DFT results

| compound | space group | case | theory | result | measured |
|---|---|---|---|---|---|
| cubic intermetallic Mg2YAg | F-43m, no. 216 | (1 1 0)-oriented surface, thickness t = 12.4 Å | HSE | mean density of states in a window of roughly ±0.2 eV centred on EF 0.595 states/eV per atom | - |
| triclinic intermetallic Ba8ZnGa2 | P-1, no. 2 | - | r²SCAN | lattice parameter a 5.842 angstrom; lattice parameter b 8.099 angstrom; unit-cell edge length c 10.92 angstrom | - |
| alpha-As2Te3 | C2/m | Be substituting for As (6-fold site), 5% Be | HSE | theoretical maximum bandgap in the neighbourhood of the Fermi energy 0.777 eV; theoretical E_gap (HOMO-LUMO) 0.000 eV | undoped As2Te3 (C2/m): band gap 1.0 eV (298 K) |
| Ca2Pt4Al3Si | P-4m2 | - | GGA-PBEsol | mean density of states in a window of roughly ±0.4 eV centred on EF 0.457 states/eV per atom | - |
| Ba3CaRu2O8Cl | Cm | middle pair | GGA-PBEsol | mean density of states in a window of roughly ±0.4 eV centred on EF 0.572 states/eV per atom; pair interaction energy (negative = attractive) -0.019 eV | - |
| orthorhombic HfMoN2 (hafnium molybdenum nitride) | Pnma, no. 62 | (0 1 0)-oriented surface, thickness t = 6.0 Å | GGA-PBEsol | surface energy per unit area 2.51 J m⁻² | - |
| tetragonal intermetallic NbRu2Pt | P4/mmm, no. 123 | Mo at the Nb position (Mo_{Nb}), substitution level 1/8 | HSE | ΔE_sub 1.21 eV | - |
| cubic intermetallic BaSrIn | F-43m, no. 216 | - | GGA-PBEsol | bulk modulus 19 GPa | - |
| SiBiTe3 | R-3 | sheet, 3 layers | MS1 | ionization potential (IP) 5.09 eV | - |
| monoclinic intermetallic Ta2TiNb3Pt2 | C2, no. 5 | - | r²SCAN | formation enthalpy -0.53 eV atom⁻¹ | - |
| monoclinic In7GaAl2P6As4 | C2, no. 5 | - | PET-OMAD-S (machine-learned potential) | arithmetic mean of the Voigt and Reuss shear moduli 30.65 GPa; Hill Young's modulus EH 79.12 GPa; largest normal-mode wavenumber at the simulation cell's Brillouin-zone center 358.4 cm⁻¹; mixing energy relative to In4AlP3As2 and Ga4AlP3As2 in the I-4m2 structure 4.350 meV per atom; polycrystalline Poisson's ratio ν (Hill average) 0.291; estimated Vickers hardness (empirical correlation) 4.628 GPa | - |
| Ac2SeSH2 | C2/m | - | PET-OMat-S+D3(BJ) (machine-learned potential) | average volume per atom 19.7 Å3/atom | - |